When the (Be_Ga–Mg_Ga) defect complex in wurtzite GaN (charge -1, spin 1/2, about C1 symmetry, nucleus: Ga with 4 N at 1.94 to 1.96 Å, 1.96 Å from the atom with the most spin) is calculated with r2SCAN on HSE06 geometries, the ⁶⁹Ga quadrupolar coupling constant CQ is 5.73 MHz and the N↑ − N↓ in the atom's Voronoi cell is -0.007 electrons.